Computed values

* GaAl3N2Sb2 (Cmm2): DFT (r2SCAN) density of states within about 0.4 eV of the Fermi level 0.215 states/eV per atom